Calculated properties

YSc2N3 in Pmmn, No. 59
functional: hybrid DFT (HSE06)
calculated smallest direct gap: 0.964 eV